## monoclinic wolframite NbO4Sc, Hf dopant on a Sc site (Hf_Sc), 1 in every 4 substituted
DFT (LDA) results
net μ_spin per cell: 0.949 μB
largest single-site spin moment (m_max): 0.432 μB

## cubic CaCdF6Rb2 (space group No. 225), neutral He interstitial (He_i), 40-atom host supercell, chemical potentials taken from the elemental phases
SevenNet-0+D3(BJ) (machine-learned potential) results
E_f: 0.54 eV

## (0001) rhombohedral Al6Ni surface (space group No. 148), 11.2 Å thin film
DFT-r2SCAN results
average nearest-neighbor distance: 2.628 angstrom
vertical distance between the film's topmost and bottommost nuclei: 8.989 angstrom
smallest interatomic separation: 2.489 angstrom

## cubic Ba2NiO6U (space group No. 225)
LDA+U results
largest single-site spin moment (m_max): 1.693 μB

## tetragonal Nb2Ru (space group No. 139), neutral vacant Ru site (Va_Ru), 27-atom supercell
DFT-HSE06 results
electronic DOS in a window of about ±0.4 eV centered on the Fermi energy: 0.607 states/eV per atom

## (101) tetragonal Al2Ca3O6 surface (space group No. 139), 7.2 Å thin film
r2SCAN+D4 results
ionization energy: 5.28 eV

## CdIn4Sn4 (space group Cm)
SevenNet-0 (machine-learned potential) results
remark: doubtful: the cell and its end members may not have kept one structure
energy of mixing ΔE_mix (reference states: CdIn8 and CdSn8, both in space group I4/mmm): -13.27 meV per atom

## hexagonal Fe6Ge2P (space group No. 189)
DFT-HSE06 results
electronic DOS in a window of about ±0.4 eV centered on the Fermi energy: 0.317 states/eV per atom
spin polarization ratio near the Fermi energy: -2.78 %
largest single-site spin moment (m_max): 2.943 μB

## Sc4RuPd3 (space group P4/mmm), (110) surface, 6.8 Å film
DFT-r2SCAN results
average nearest-neighbor distance: 2.729 angstrom
vertical distance between the film's topmost and bottommost nuclei: 4.630 angstrom
smallest interatomic separation: 2.622 angstrom

## cubic InNiSb (space group No. 216), neutral vacant Sb site (Va_Sb), 24-atom supercell
DFT-PBEsol results
electronic DOS in a window of about ±0.4 eV centered on the Fermi energy: 0.414 states/eV per atom

## monoclinic Ge2N3P (space group No. 4)
DFT-r2SCAN results
me*: 0.57 m0

## Au4Ag3Sn2 (space group C2/m), (001) surface, 17.1 Å film
MS1 results
work function φ: 4.29 eV

## CaI2, Se substituting for I in a sheet, 1 in 24
r2SCAN+rVV10 results
net μ_spin per cell: 1 μB
largest single-site spin moment (m_max): 0.666 μB

## (11-20) rhombohedral AgCl3Mg surface (space group No. 148), 6.5 Å thin film
r2SCAN+D4 results
specific surface energy: 0.34 J/m2

## SrGa5 (space group P6/mmm), (11-20) surface, 9.1 Å film
vdW-DF2 results
work function φ: 3.66 eV

## B3 BeS, Sn dopant on a Be site (Sn_Be), 1 in every 27 substituted
SevenNet-l3i5 (machine-learned potential) results
ΔE_sub: 2.38 eV